PBEsol on rescaled r2SCAN geometries run on tantalum heminitride [P-31m], He bound to the N vacancy, the lowest of the inequivalent N sites, He next to 3 Ta (remark: not checked against measurements) finished: vacancy trapping energy of interstitial helium neglecting zero-point energy (positive when trapping is favorable) = 1.17 eV, energy released when the vacancy captures an interstitial He atom (positive if exothermic, with r²SCAN zero-point correction) = 1.16 eV